First-principles data

[DFT (r2SCAN)] ZrB2 in P6/mmm, Au_B defect: QTAIM atomic charge q(Au) = -1.59 e, μ(Au) = 0 Bohr magnetons, relaxation volume ΔV_rel = 18.3 Å3, d_min(Au-B) = 2.08 Å, d_min(Au-Zr) = 2.66 Å